α-cristobalite SiO2(101) with 4.9 single Si-OH groups per nm², reaction O-Hf(NEtMe)3* + glycol → O-Hf(NEtMe)2(OCH2CH2OH)* + HNEtMe (co-reactant's ligand exchange; following O-H* + Hf(NEtMe)4 → O-Hf(NEtMe)3* + HNEtMe; the grafted Hf is bonded to one O and one OH of the surface), A = 1.63 nm² per surface cell / rev-vdW-DF2//r²SCAN+rVV10 (remark: not checked against measurements) / adsorption energy before reaction (negative if bound) -0.95 eV / reaction energy (from the separated reactants to the separated products) -0.91 eV / reaction energy (from the separated reactants to the separated products, at the best site found) -1.31 eV / reaction energy (from the separated reactants to the adsorbed products, before desorption) -1.81 eV / desorption energy of the gaseous product 0.91 eV